First-principles data

## CsK2HSe2O8 [Cm]
AM05 results
remark: doubtful: it includes the strain energy of another functional's geometry
mixing enthalpy with respect to C2/m Cs3HSe2O8 and C2/m K3HSe2O8: 8.318 meV/atom